Computed values

Compound  Symmetry  System  Theory  Result
θ-aluminum oxide  C2/m, monoclinic  vacancy–vacancy defect pair (Vac_Al–Vac_O), charge -2, spin 1/2, on the Al site with 4 O at a mean 1.77 Å and the O site with 3 Al at a mean 1.83 Å, about Cs symmetry, nucleus: Al with 6 O at 1.84 to 1.96 Å, part of the defect, 4.75 Å from the atom with the most spin  HSE  quadrupole coupling eQVzz/h of ²⁷Al 5.29 MHz; field-gradient asymmetry η 0.68; net spin on the atom (in its Voronoi cell) 0.000 electrons
AlN (aluminum nitride)  -  O–vacancy defect pair (O_N–Vac_N), charge -1, spin 1/2, about Cs symmetry, nucleus: Al with 3 N at 1.92 to 1.93 Å and 1 Al at 2.61 Å, 2.61 Å from the atom with the most spin  DD-PBE0 on HSE06 geometries  quadrupole coupling eQVzz/h of ²⁷Al -7.24 MHz; net spin on the atom (in its Voronoi cell) 0.037 electrons